First-principles data

Crystal & Space group & System & Functional & Remark & Result \\
\hline
Be3Pb4S3Se4 & R3m & - & PBEsol & - & ρ$_{calc}$ 6.002 g cm⁻³; mean NN distance 2.470 Å; cell length a 3.666 Å; c 90.44 Å; average distance from the Be site to its 6 nearest neighbors 2.878 Å \\
CTe$_2$ & Pbcn, orthorhombic & -0.8% biaxial strain in the (001) plane & GW (G0W0@r2SCAN) & - & calculated smallest direct gap 2.271 eV \\
NaGaTe2 & P-4m2 & +0.5% biaxial strain in the (001) plane & r2SCAN & - & strong optical absorption onset E$_{onset}$ at 10 μm⁻¹ 2.642 eV; reflectance at 589 nm 22.83 %; optical constant n at 589 nm 2.823; k (589 nm) 0.129; optical constant n at 193 nm 1.753; k (193 nm) 2.131 \\
GaCu$_2$Y$_2$ & Cmmm, orthorhombic & - & BEEF-vdW & - & atomic volume 20.4 A^3/atom \\
ScKS$_2$ & C2, monoclinic & - & r2SCAN & doubtful & directional harmonic mean hole mass ⟨1/m$_h$*⟩⁻¹ 2.679 m0 \\
Cs2MnF2Br4 & I4/mmm & - & GAM & doubtful: it includes the strain energy of another functional's geometry & formation energy -1.65 eV atom⁻¹ \\
In$_3$AuPt$_2$Gd$_3$ & P$\bar{6}$2m, hexagonal & on the lattice of La3Pt2AuIn3 & PBEsol & - & mean NN distance 2.958 Å; average distance from the Gd site to its 11 nearest neighbors 3.275 Å \\
ScLu$_3$Ge$_4$ & Cm, monoclinic & - & HSE12 & - & electronic density of states near the Fermi level (within about 0.2 eV) 0.340 states/eV per atom \\